Simulation summary

TiCo3Al2 (P4/mmm, tetragonal) / TM / net magnetic moment μ 0.2 μB/atom
SrScSb (P4/nmm, tetragonal), Hf substituting for Sc (Hf_Sc), substituted fraction x = 1/8 / r2SCAN / electronic DOS in a window of about ±0.4 eV centered on the Fermi energy 0.928 states/eV per atom